{"compound": "tetragonal Ti4RuFe3", "space_group": "I4/mmm", "system": "at a pressure of 8 GPa", "method": "DFT-r2SCAN", "lattice constant a [Å]": 4.160, "c lattice constant [Å]": 23.55, "crystallographic density D_x [g/cc]": 7.499, "⟨d_NN⟩ [Å]": 2.538, "shortest Ru–neighbor distance in the first coordination shell [Å]": 2.562, "maximum first-shell bond length around ruthenium [Å]": 2.564}
{"compound": "monoclinic Ti4Ge2SnPb", "space_group": "P2/m", "method": "DFT-HSE06", "elastic-constant Debye temperature T_D [K]": 263.6}
{"compound": "tetragonal SrCo2SiGe", "space_group": "I4mm", "method": "DFT-HSE06", "remark": "doubtful: a missing or small moment may come from starting with too little spin, or none", "second-order elastic constant C33 [GPa]": 84.89, "second-order elastic constant C44 [GPa]": 77.43}
{"compound": "InAlN2", "space_group": "Pca21", "method": "GLLB-SC", "m_e* [m_e]": 0.22}
{"compound": "Ru3Si2B2", "space_group": "Cmmm", "method": "PET-MAD-S 1.6 (machine-learned potential)", "bulk modulus B [GPa]": 249}
{"compound": "orthorhombic NiIn", "space_group": "Cmmm", "system": "at a pressure of 9 GPa", "method": "DFT-PBEsol", "crystallographic density D_x [g/cc]": 10.22, "⟨d_NN⟩ [Å]": 2.633, "average distance from the In site to its 12 nearest neighbors [Å]": 2.771}
{"compound": "tetragonal Mo2Co5NiAl4", "space_group": "I4/mmm", "method": "PET-OMat-S (machine-learned potential)", "mean atomic volume [A^3/atom]": 12.1}
{"compound": "tetragonal Au2GaAsSe4", "space_group": "I-4", "method": "SCAN+rVV10", "formation energy from the elements [eV/atom]": -0.04}
{"compound": "tetragonal ordered Hf0.5Zr0.5SnO4", "space_group": "P422", "method": "DFT-r2SCAN", "remark": "doubtful", "direction-averaged hole mass m_h (harmonic mean) [m_e]": 1.810}
{"compound": "orthorhombic Ga6AsP5", "space_group": "C222", "system": "[010] axis strained uniaxially by +0.8%", "method": "DFT (LDA)", "calculated band gap [eV]": 1.36}
{"compound": "tetragonal Ca2Rh", "space_group": "I4/mmm", "method": "DFT-PBEsol", "remark": "without LO-TO splitting", "maximum zone-center phonon frequency (no LO-TO splitting) [cm-1]": 224}
{"compound": "monoclinic Na2ScTiO4", "space_group": "P2/m", "system": "(001) plane strained biaxially by +0.8%", "method": "PBEsol+DMFT", "maximum PM-phase persistent d-shell moment [Bohr magnetons]": 0.924, "largest instantaneous d-shell magnetic moment [Bohr magnetons]": 1.329}
{"compound": "orthorhombic CoPS (cobalt phosphosulphide)", "space_group": "Pmn21", "method": "PBE0", "remark": "doubtful: it includes the strain energy of another functional's geometry", "energy per atom referenced to the Pca21 structure [meV atom⁻¹]": 6.41}
{"compound": "rhombohedral CdMoF6", "space_group": "R-3", "system": "(0001) plane strained biaxially by -1.6%", "method": "DFT-PBEsol", "highest spin moment of any atom [Bohr magnetons]": 1.224}
{"compound": "Li4Sr4As3P", "space_group": "Pm", "system": "at 2 GPa", "method": "DFT-HSE06", "calculated E_g^dir [eV]": 1.676, "direction-averaged hole mass m_h (harmonic mean) [m_e]": 0.325}
{"compound": "Rb2NaFeBr6", "space_group": "Fm-3m", "system": "on the lattice of Cs2NaFeBr6", "method": "DFT-r2SCAN", "remark": "doubtful", "direction-averaged hole mass m_h (harmonic mean) [m_e]": 1.228}